Calculated properties

PBEsol ΔSCF on r2SCAN+rVV10 geometries gives amorphous HfO2 with 6.7 OH per nm² (remark: its lab check passed, but had no case like this; one small patch, and a learned potential made the glass) an oxygen 1s ionisation energy (interior line, approx. 6 Å below the surface, relative to vacuum, calibrated against a single measured line) of 534.51 eV.
PBEsol ΔSCF on r2SCAN+rVV10 geometries predicts that a surface O atom (bonded to H and Si; 0.8 Å below the adsorbate-free surface's top heavy atom) beside reacted acetylacetone (enol) (split into C5H7O2 (on Si) and H (on O)) on surface of dried amorphous SiO<sub>2</sub>, with exposed Si atoms under strain and 1.4 free OH per square nanometre (adsorption density 0.69 nm⁻²) (remark: its lab check passed, but had no case like this; one small patch, and a learned potential made the glass; the surface is metastable, as it has a lower form; other products may be lower) has an O 1s binding energy (referenced to the vacuum level of the adsorbate-free surface, calibrated to one measured line) of 538.32 eV and an O 1s BE shift from the substrate signal of 0.14 eV.
HSE06 ΔSCF on r2SCAN+rVV10 geometries predicts that a surface O atom (bonded to H and 2 Al, and to Hf of the adsorbate; donating an H bond to O; level with the adsorbate-free surface's top heavy atom) beside the adsorbed product of the step O-H* + O-HfCl3* → (O)2HfCl2* + HCl (earlier: HfCl4 binds at O-H and loses Cl as HCl) on hydroxylated α-Al<sub>2</sub>O<sub>3</sub>(0001) surface with 15.3 bridging OH groups per nm² (adsorption density 0.73 nm⁻²) (remark: its lab check passed, but had no case like this; the product may have lower forms) has an O 1s binding energy (referenced to the vacuum level of the adsorbate-free surface, calibrated to one measured line) of 535.61 eV and an O 1s BE shift from the substrate signal of 1.45 eV.